Computed values

| Compound | Case | Theory | Remark | Result |
|---|---|---|---|---|
| hafnon (hafnium silicate) | Y_Hf-La_Hf, most stable geometry for each charge state | HSE06 | not checked against measurements | E(+/0) - E_VBM 0.25 eV; d(ET − EV)/dp, +1/0 level -2 meV/GPa; d(EC − ET)/dp, +1/0 level 26 meV/GPa |
| self-trapped holes (a peroxide at charge +2) in amorphous In-Ga-Zn oxide (In:Ga:Zn = 2:3:1) | VBM-site average | r²SCAN | a learned potential made the glass; not checked against measurements, and a related check on crystals missed | E(2+/0) - E_VBM 0.05 eV |